Calculated properties

PtCoO2 (R-3m), neutral O vacancy, 28-atom cell, from the pure elements
functional: PBEsol
defect formation energy: 3.4 eV

rhombohedral PbSnSeTe (R3m), neutral Te vacancy, 28-atom host supercell, chemical potentials taken from the elemental phases
functional: revTPSS
remark: doubtful: it includes the strain energy of another functional's geometry
defect formation energy: 1.6 eV

tetragonal LaY3P4 (I4/mmm), neutral La antisite on the Y site (site 1 of 2), 32-atom host supercell, chemical potentials taken from the elemental phases
functional: vdW-DF-C09
remark: doubtful: it includes the strain energy of another functional's geometry
defect formation energy: 0.2 eV

rhombohedral Mg5Ge (R32), neutral Mg vacancy (next to 2 Ge and 10 Mg), 24-atom cell, Mg-rich growth conditions
functional: PBE
remark: doubtful
defect formation energy: 0.5 eV

tetragonal Ag6ZnIn (P4/mmm), neutral In vacancy, 32-atom host supercell, chemical potentials taken from the elemental phases
functional: PET-OMAD-S (machine-learned potential)
defect formation energy: 1.1 eV

ordered In0.5Ga0.5Se, neutral Se vacancy (next to 1 Ga and 2 In) in a sheet, 48-atom host supercell, chemical potentials taken from the elemental phases
functional: r²SCAN
defect formation energy: 2.0 eV

hexagonal molybdenum mononitride (P63/mmc), neutral Mo vacancy (site 1 of 2), 32-atom cell, N-rich growth conditions
functional: PET-OMAD-S (machine-learned potential)
defect formation energy: -0.5 eV

Cd6ZnS7 (P1), neutral S interstitial, 28-atom cell, from the pure elements
functional: PET-MAD-S 1.6 (machine-learned potential)
defect formation energy: 1.4 eV

tetragonal ordered Hf0.5Ti0.5N (P4/mmm), neutral N vacancy (next to 4 Hf and 2 Ti), 32-atom host supercell, chemical potentials taken from the elemental phases
functional: PET-OMat-S (machine-learned potential)
defect formation energy: 3.5 eV

tetragonal ordered Ge2.5Si0.5N4 (I-4), neutral Ge vacancy (site 2 of 2), 28-atom host supercell, chemical potentials taken from the elemental phases
functional: PBEsol
defect formation energy: 8.5 eV

tetragonal ditungsten boride (I4/mcm), neutral N interstitial defect, 24-atom cell, B-rich growth conditions
functional: PBEsol
defect formation energy: 2.1 eV

Ga3AlO6 (R3), neutral Al-on-Ga antisite (site 3 of 3), 40-atom cell, from the pure elements
functional: PBE+D3(BJ)
remark: doubtful: it includes the strain energy of another functional's geometry
defect formation energy: -2.8 eV

CuAu-ordered In0.5Ga0.5Sb (P-4m2), neutral F interstitial defect, 32-atom host supercell, chemical potentials taken from the elemental phases
functional: SevenNet-0 (machine-learned potential)
defect formation energy: -1.8 eV

tetragonal ordered Sn0.5Ge0.5Te (P4/mmm), neutral Ge vacancy, 32-atom host supercell, chemical potentials taken from the elemental phases
functional: PBE
remark: doubtful: it includes the strain energy of another functional's geometry
defect formation energy: 0.1 eV

tetragonal BaIn2SiGe (I4mm), neutral Ge vacancy, 25-atom host supercell, chemical potentials taken from the elemental phases
functional: PBEsol
remark: doubtful
defect formation energy: 0.3 eV

cubic LaPtSb (F-43m), neutral Sb vacancy, 24-atom host supercell, chemical potentials taken from the elemental phases
functional: PBEsol
defect formation energy: 3.1 eV